Calculated properties

[DFT-PBEsol] GaCuAuSc (space group F-43m, #216): lowest q = 0 optical phonon frequency ν_opt (minus sign if imaginary) = 90.96 cm^-1